{"compound": "O⁻ production by DEA to gas-phase Nb(O)H with NbH as the neutral fragment", "method": "r²SCAN-D4//ωB97X-D3(BJ)", "remark": "not checked against measurements", "thermochemical threshold energy at 0 K [eV]": 6.11}
{"compound": "Ir(CH₂CHCH₂)₂(CH₂CCH₂)* on Ir(211)", "method": "r²SCAN+rVV10//rev-vdW-DF2", "remark": "the same calculation in rev-vdW-DF2 missed its lab check", "formation energy (against Ir(s), CH4(g) and H2(g)) [eV]": 5.58}
{"compound": "otherwise clean Si(001)-2×1, with one C atom just under the site", "system": "reaction SiH2* → SiH* + H* (decomposition of an adsorbed fragment; the group's H moves to a surface Si atom that is bonded to its site) bridging neighbouring atoms of two dimers in one row (Si and Si), 2.36 nm² cell", "method": "r²SCAN+rVV10", "remark": "a state with two lone dangling bonds may have a lower, spin-polarized form", "length of the new H-Si bond in the product [Å]": 1.49}
{"compound": "HfO₂(1̄11) (monoclinic, hydroxylated, 2.3 terminal OH nm⁻² + 2.3 bridging OH nm⁻²)", "system": "N atom (bonded to 2 C and Zr; one of 2 alike) of intact adsorbed Zr(NMe2)4, coverage 0.76 per nm²", "method": "r²SCAN on r²SCAN+rVV10 geometries", "remark": "at best metastable, as a reacted form is lower", "Bader charge of N (ground state) [e]": -1.29, "Bader charge of N (with the core hole, counting its charge) [e]": -1.21, "adsorbate's gain of Bader electrons with the core hole (which overstates the charge transfer)": 0.20, "range of the initial-state N 1s shifts over the like atoms (highest less lowest) [eV]": 0.13}
{"compound": "bare NiSi(010), in the setting Pnma, whose b is the shortest axis", "system": "surface Si atom (bonded to 4 Ni and Si, and to Mo of the adsorbate; 0.2 Å above the adsorbate-free surface's top heavy atom) beside reacted MoOCl4 (split into Cl3MoO (on Ni and Si) and Cl (on Si)), coverage 0.89 per nm²", "method": "RPBE ΔSCF on r²SCAN+rVV10 geometries", "remark": "its lab check passed, but had no case like this; the thin slab distorts; the surface is metastable, as it has a lower form; other products may be lower", "core-level Si 2p3/2 binding energy (from the Fermi level, calibrated to one measured line) [eV]": 98.88, "core-level Si 2p3/2 binding-energy shift (relative to the substrate's own line) [eV]": -0.80}
{"compound": "Cl-atom loss on electron ionization of gaseous WClBr (products: WBr⁺ + Cl + 2 e⁻)", "method": "CCSD(T)//ωB97X-D3(BJ)", "remark": "not checked against measurements; a ground state's spin is unsure", "thermochemical threshold energy at 0 K [eV]": 12.27}
{"compound": "isolated system of one neutral yttrium atom and one neutral silver atom", "system": "lowest electronic state found, relative to the separate atoms", "method": "scalar-relativistic ωB97M-V", "remark": "not checked against measurements", "interaction energy (0.3 Å apart) [eV]": 10849.2, "interaction energy (0.35 Å apart) [eV]": 7415.8, "interaction energy (0.4 Å apart) [eV]": 5211.3, "interaction energy (0.45 Å apart) [eV]": 3669.5, "interaction energy (0.5 Å apart) [eV]": 2665.7, "interaction energy (0.6 Å apart) [eV]": 1520.7}
{"compound": "TiN (100), bare", "system": "bis(ethylcyclopentadienyl)ruthenium adsorbed on a full inhibitor layer of acetic acid (bound by AcOH → C2H3O2* + ½ H2; 5.6 per nm²), less one molecule per cell,, 1.78 nm² cell, gas at 10 Pa", "method": "transition-state theory on r²SCAN+rVV10", "remark": "not checked against measurements; its electronic state is in doubt; with estimated vibrations", "log10 of the equilibrium fractional coverage by the intact molecule, ignoring reactions (250 °C)": -2.3}
{"compound": "gaseous Ni(NMe2)2", "system": "name: bis(dimethylamido)nickel", "method": "ωB97M-V//ωB97X-D3(BJ)", "remark": "not checked against measurements", "anion vertical detachment energy [eV]": 1.42}
{"compound": "Ca-doped polar orthorhombic ZrO₂ (Pca2₁) with Ca on 3.12% of cation sites and charge-compensating vacancies on 1.56% of O sites", "system": "(001) film at +3% biaxial strain, one quasi-random Zr31CaO63 cell, uniform polarization reversal with the polar and spacer layers swapping roles", "method": "HSE06 on r²SCAN+rVV10 geometries", "theoretical band gap (at the transition state) [eV]": 5.05}
{"compound": "amorphous In-Ga-Zn oxide (In:Ga:Zn = 2:2:1)", "system": "O atom (neighbours Ga at 1.82 Å (which has 4 O), Ga at 2.06 Å (5 O), Zn at 2.06 Å (4 O), In at 2.25 Å (6 O)), defect-free, quenched sample 7", "method": "LAK ΔSCF on r²SCAN geometries", "remark": "not checked against measurements; a learned potential made the glass", "core-level O 1s binding-energy shift (relative to its element's mean in the defect-free film) [eV]": 0.34}
{"compound": "Hf(OEt)4 adsorbed on β-Si3N4(0001) with 6.0 NH2 and 6.0 NH per nm²", "system": "coverage 0.67 per nm², intact", "method": "r²SCAN+rVV10", "remark": "not checked against measurements; counts from the monomer, though the vapour can be largely dimers", "adsorption energy (negative if bound) [eV]": -1.42}